Crystal, Functional, Shortest distance to an Cu atom at the transition state of the lowest-barrier hop [Å], Height above the topmost atom of the clean surface at the saddle point of the lowest-barrier hop [Å], Bader charge at the saddle point of the lowest-barrier hop [e], "Absolute value of the Hirshfeld-projected spin moment on the adatom, easiest-hop TS [Bohr magnetons]"
individual Pt atom on the (110) surface of Cu, r²SCAN+rVV10, 2.38, 1.15, -0.59, 0.00